DFT results

[transition-state theory on r²SCAN+rVV10] hydroxylated monoclinic ZrO2(-111), with 4.5 bridging OH per nm², reaction O-Zr(C5H5)(NMe2)2* + O3 → O-Zr(C5H5)(NMe2)(NMeCH2-OOOH)* (oxidant's insertion; following O-H* + ZrCp(NMe2)3 → O-Zr(C5H5)(NMe2)2* + HNMe2; the grafted Zr is bonded to two O of the surface), 1.33 nm² cell (remark: not checked against measurements; a barrierless path may exist; a lower path may exist; a spin crossing wasn't calculated; one determinant describes ozone poorly; other bonds change too): base-10 logarithm of the per-site rate (s⁻¹, per free site) of barrier crossing from the gas at 1 Torr and 400 °C = 4.7